Computed values

[PBE] SiSn3 in No. 156: heat of formation = 0.13 eV/atom
[HSE06] In5N6Y in No. 10: calculated minimum direct energy gap = 1.058 eV
[LDA] CoCuNi in No. 107: heat of formation = 0.06 eV/atom
[r2SCAN] BaO2 in No. 62 (remark: doubtful): directionally averaged hole effective mass (harmonic mean) = 2.563 m_e
[GFN1-xTB (tight binding)] C5Si4Ti in No. 119: elastic modulus C13 = 135.0 GPa, elastic modulus C33 = 269.5 GPa, elastic modulus C44 = 93.33 GPa, polycrystalline Poisson's ratio ν (Hill average) = 0.289, vL (polycrystal) = 9.818 km s⁻¹, aggregate shear-wave velocity VS = 5.349 km s⁻¹
[PBEsol] In2LiRh in No. 225: heat of formation = -0.44 eV/atom
[PBE+D3(BJ)] PbBi6S10 in R-3m: electron effective mass = 0.23 m_e
[BLYP] MnTiO3 in R3c, at 8 GPa (remark: doubtful): electron effective mass = 2.10 m_e
[CHGNet 0.3.0 (machine-learned potential)] WSeTe, sheet, +1.5% uniaxial strain along a shortest lattice vector (remark: without LO-TO splitting): highest phonon wavenumber at q = 0 (without LO–TO splitting) = 232 cm⁻¹
[vdW-DF] TaNbAsP in Imm2, -0.75% biaxial strain in the (001) plane (remark: doubtful: the average over energy may be far from the value at the Fermi level itself, and can even change the other way): D(E) averaged from about 0.2 eV below to about 0.2 eV above EF = 0.162 states/eV per atom
[PBEsol] CdI2, 2D sheet, ε_biax = +2% in plane: ionisation energy = 6.43 eV
[PBEsol] L10 FePd in No. 123, AFM, alternating (100) planes: V/N = 13.2 A^3/atom